DFT results

Compound  Space group  Functional  Result
Ca2LaTaO6  P-1  r²SCAN  theoretical energy gap 4.5 eV
Ca3SnI2  P-3m1  r²SCAN+rVV10  ρ 3.73 g/cc; E_compound − E_competing phases 240 meV per atom; atomisation energy per atom 3.24 eV atom⁻¹; DOS at the Fermi level 0.70 per eV per atom